DFT results

Compound & Symmetry & Theory & Result \\
\hline
NbCrB$_{3}$ & #63 & r²SCAN & nearest-neighbour B–B distance 1.77 Å; d$_{NN}$(Cr–B) 2.20 Å; d$_{NN}$(Nb–B) 2.40 Å \\
La$_{4}$NBr$_{5}$ & #12 & r2SCAN+rVV10 & d$_{NN}$(La–N) 2.50 Å; d$_{NN}$(La–Br) 3.02 Å \\
Li$_{2}$MnCrF$_{6}$ & #1 & r2SCAN+U & d$_{NN}$(Li–F) 1.87 Å; d$_{NN}$(Cr–F) 1.98 Å; d$_{NN}$(Mn–F) 2.09 Å \\
Pd$_{5}$Ga & #65 & r²SCAN & d$_{NN}$(Pd–Ga) 2.68 Å; nearest-neighbour Pd–Pd distance 2.70 Å \\
C$_{13}$H$_{9}$NO$_{6}$ & #2 & r2SCAN+rVV10 & d$_{NN}$(H–O) 1.03 Å; d$_{NN}$(C–H) 1.08 Å; d$_{NN}$(C–O) 1.20 Å; d$_{NN}$(O–N) 1.23 Å; nearest-neighbour C–C distance 1.37 Å \\
Rb$_{2}$FeBr$_{4}$ & #2 & r2SCAN+U+rVV10 & d$_{NN}$(Fe–Br) 2.43 Å; d$_{NN}$(Rb–Br) 3.38 Å \\
Pd$_{4}$Pt$_{5}$Cu & #123 & r²SCAN & d$_{NN}$(Pt–Cu) 2.64 Å; nearest-neighbour Pd–Pd distance 2.76 Å; nearest-neighbour Pt–Pt distance 2.76 Å \\
CsGeIBr$_{2}$ & #123 & r2SCAN+rVV10 & d$_{NN}$(Ge–Br) 2.76 Å; d$_{NN}$(Ge–I) 2.92 Å; d$_{NN}$(Cs–I) 3.90 Å \\
Ba$_{2}$PdAg$_{3}$Sn$_{4}$ & #115 & r²SCAN & d$_{NN}$(Ag–Sn) 2.74 Å; d$_{NN}$(Pd–Sn) 2.74 Å; d$_{NN}$(Ba–Pd) 3.66 Å \\
La$_{4}$Ge$_{2}$AsCl & #139 & r2SCAN+rVV10 & d$_{NN}$(La–As) 3.00 Å; d$_{NN}$(La–Cl) 3.07 Å; d$_{NN}$(La–Ge) 3.07 Å \\
Mg$_{14}$FeSn & #187 & r²SCAN & d$_{NN}$(Mg–Fe) 3.03 Å; nearest-neighbour Mg–Mg distance 3.06 Å; d$_{NN}$(Mg–Sn) 3.14 Å \\
CsYbInTe$_{3}$ & #63 & r2SCAN+rVV10 & d$_{NN}$(In–Te) 2.77 Å; d$_{NN}$(Yb–Te) 3.16 Å; d$_{NN}$(Cs–Te) 3.85 Å \\
Sr$_{3}$Pd$_{8}$Ag & #160 & r²SCAN & nearest-neighbour Pd–Pd distance 2.70 Å; d$_{NN}$(Pd–Ag) 3.03 Å; d$_{NN}$(Sr–Pd) 3.07 Å \\
RbAgSbCl$_{6}$ & #149 & r2SCAN+rVV10 & d$_{NN}$(Sb–Cl) 2.53 Å; d$_{NN}$(Ag–Cl) 2.73 Å; d$_{NN}$(Rb–Cl) 3.23 Å \\
Cs$_{3}$Mn$_{2}$InBr$_{9}$ & #164 & r2SCAN+U+rVV10 & d$_{NN}$(Mn–Br) 2.67 Å; d$_{NN}$(In–Br) 2.83 Å; d$_{NN}$(Cs–Br) 3.86 Å \\
K14Cd9Tl21 & P-62m & r²SCAN & nearest-neighbour Cd–Cd distance 2.85 Å; d$_{NN}$(Cd–Tl) 2.99 Å; nearest-neighbour Tl–Tl distance 3.10 Å; d$_{NN}$(K–Tl) 3.57 Å; d$_{NN}$(K–Cd) 3.68 Å \\